Calculated properties

| Crystal | Theory | Calculated Eg^dir [eV] |
|---|---|---|
| diaspore (aluminium oxyhydroxide) | HSE06 hybrid DFT | 7.64 |